Simulation summary

HSE06 gives a (010) film of ScHf₅C₆ (slab thickness ca. 10 Å, Miller indices {110} in the underlying cubic lattice, Zr substitution at the outermost Hf positions) a calculated band gap of 0.00 eV.
HISS gives wurtsalt ZnZrN₂(112̄0) (film 8.2 angstroms in thickness) a calculated band gap of 3.66 eV.
MS-PBEl predicts that KPtO₆I(112̄0) [P312] (film 5.2 angstroms in thickness) has a calculated band gap of 1.44 eV.
r2SCAN predicts that Ir₂MnTe₆(010) [C2/m] (film 5.9 angstroms in thickness) has a calculated band gap of 0.00 eV.
HSE06 gives MnCoGa(110) [I4mm] (film 8.3 angstroms in thickness) a calculated band gap of 0.00 eV.
HISS gives ZrScIr₃In₂ [Pm] a calculated band gap of 0.00 eV.
HSE06 gives Ca₃Sn₂PbHg₃O₆Cl₆ [Cm] a calculated band gap of 3.19 eV.
HSE06 predicts that CrIr(100) [Pmma] (film 8.3 angstroms in thickness) has a calculated band gap of 0.00 eV.